non-crystalline In–Ga–Zn oxide with [In]:[Ga]:[Zn] = 1:4:1, O atom (bonded to 1 In and 2 Ga; 2.87 Å from the defect) at interstitial H (charge +1; as a hydroxyl; nearest metals Ga at 2.4 Å, In at 2.8 Å, Ga at 2.8 Å, Ga at 3.0 Å and In at 3.1 Å) by LAK on r²SCAN geometries (remark: such values missed their lab check; a learned potential made the glass) -> quadrupole coupling C_Q of ¹⁷O 5.06 MHz
non-crystalline In–Ga–Zn oxide with [In]:[Ga]:[Zn] = 5:1:6, O atom (bonded to 2 In and 2 Zn; 2.94 Å from the defect) at an O vacancy holding one H (charge +1; as H on metal; the missing O was bonded to 2 In and 2 Zn; nearest metals In at 1.8 Å, In at 2.1 Å, Zn at 2.4 Å, Zn at 2.7 Å and Zn at 2.9 Å) by HSE06 on r²SCAN geometries (remark: such values missed their lab check; a learned potential made the glass; includes a lasting rearrangement of the glass) -> quadrupole coupling C_Q of ¹⁷O -2.08 MHz
a-In-Zn-O (cation ratio In:Zn = 1:5), O atom (bonded to 2 In and 2 Zn; 3.18 Å from the defect) at an O vacancy (charge +2; the missing O was bonded to 1 In and 3 Zn; nearest metals Zn at 2.4 Å, Zn at 2.5 Å, Zn at 2.7 Å, Zn at 3.1 Å and In at 3.1 Å) by LAK on r²SCAN geometries (remark: such values missed their lab check; a learned potential made the glass; includes a lasting rearrangement of the glass) -> quadrupole coupling C_Q of ¹⁷O 2.10 MHz
a-In-Zn-O (cation ratio In:Zn = 2:1), O atom (bonded to 4 In; 2.48 Å from the defect) at interstitial H (charge -1; as H on metal; nearest metals In at 1.7 Å, Zn at 1.8 Å, In at 2.1 Å, In at 3.3 Å and In at 3.4 Å) by r2SCAN meta-GGA (remark: such values missed their lab check; a learned potential made the glass; usually not the lowest form at this charge) -> quadrupole coupling C_Q of ¹⁷O -1.60 MHz, field-gradient asymmetry η 0.66
non-crystalline In–Ga–Zn oxide with [In]:[Ga]:[Zn] = 2:3:1, O atom (bonded to 1 In, 2 Ga and 1 Zn; 3.31 Å from the defect) at an O vacancy (charge +2; the missing O was bonded to 1 In, 1 Ga and 1 Zn; nearest metals Zn at 1.7 Å, Ga at 1.9 Å, In at 2.3 Å, Ga at 3.5 Å and Ga at 3.8 Å) by LAK on r²SCAN geometries (remark: such values missed their lab check; a learned potential made the glass) -> quadrupole coupling C_Q of ¹⁷O 2.29 MHz
non-crystalline In–Ga–Zn oxide with [In]:[Ga]:[Zn] = 2:1:1, O atom (bonded to 1 In, 1 Ga and 2 Zn; 3.30 Å from the defect) at an O vacancy (charge 0; the missing O was bonded to 3 In and 1 Zn; nearest metals Zn at 1.5 Å, In at 2.1 Å, In at 2.1 Å, In at 2.6 Å and In at 3.5 Å) by HSE06 on r²SCAN geometries (remark: such values missed their lab check; a learned potential made the glass; it may ionize in a larger cell) -> quadrupole coupling C_Q of ¹⁷O 3.06 MHz
non-crystalline In–Ga–Zn oxide with [In]:[Ga]:[Zn] = 1:1:2, O atom (bonded to 2 Ga and 1 Zn; 3.19 Å from the defect) at an O vacancy holding one H (charge +1; as H on metal; the missing O was bonded to 2 Ga and 1 Zn; nearest metals Ga at 1.7 Å, Zn at 2.1 Å, Ga at 2.4 Å, Zn at 3.5 Å and Zn at 3.6 Å) by r2SCAN meta-GGA (remark: such values missed their lab check; a learned potential made the glass) -> quadrupole coupling C_Q of ¹⁷O 5.44 MHz, field-gradient asymmetry η 0.17
amorphous In-Ga oxide (In:Ga = 2:1), O atom (bonded to 1 In and 2 Ga; 3.03 Å from the defect) at an O vacancy (charge +2; the missing O was bonded to 2 In and 1 Ga; nearest metals Ga at 2.0 Å, In at 2.3 Å, In at 2.6 Å, Ga at 2.9 Å and Ga at 3.7 Å) by r2SCAN meta-GGA (remark: such values missed their lab check; a learned potential made the glass) -> quadrupole coupling C_Q of ¹⁷O 5.15 MHz, field-gradient asymmetry η 0.18
amorphous Ga-Zn oxide (Ga:Zn = 1:5), O atom (neighbours Ga at 1.80 Å (which has 4 O), Ga at 1.83 Å (4 O), Zn at 2.14 Å (3 O); 3.13 Å from the defect) at interstitial H (charge -1; as H on metal; nearest metals Zn at 1.6 Å, Zn at 1.8 Å, Zn at 3.1 Å, Zn at 3.2 Å and Ga at 3.3 Å) by HSE06 on r²SCAN geometries (remark: such values missed their lab check; a learned potential made the glass; usually not the lowest form at this charge) -> quadrupole coupling C_Q of ¹⁷O -4.82 MHz, field-gradient asymmetry η 0.64
a-In-Ga-O (cation ratio In:Ga = 3:1), O atom (bonded to 3 In at 2.04 to 2.15 Å) (the lower in coupling of 2 such), defect-free, quenched sample 6 by r²SCAN with semicore states (remark: such values missed their lab check; a learned potential made the glass; the sign means little, as η is near 1) -> quadrupole coupling C_Q of ¹⁷O -4.80 MHz
amorphous InGaZnO4, O atom (bonded to 1 In and 3 Ga; to 1 In and 2 Ga without the defect; 3.43 Å from the defect) at an O vacancy holding one H (charge -1; as H on metal; the missing O was bonded to 1 In, 1 Ga and 1 Zn; nearest metals Ga at 1.7 Å, Zn at 1.7 Å, In at 2.4 Å, Ga at 2.6 Å and In at 2.9 Å) by HSE06 on r²SCAN geometries (remark: such values missed their lab check; a learned potential made the glass; it may ionize in a larger cell; metals trap two of the electrons, and in HSE06 such forms are almost never as stable as charge +1; the sign means little, as η is near 1) -> quadrupole coupling C_Q of ¹⁷O 2.93 MHz
a-In-Ga-O (cation ratio In:Ga = 1:2), O atom (bonded to 1 In and 3 Ga at 1.93 to 2.15 Å), defect-free, quenched sample 4 by LAK on r²SCAN geometries (remark: such values missed their lab check; a learned potential made the glass) -> quadrupole coupling C_Q of ¹⁷O 1.52 MHz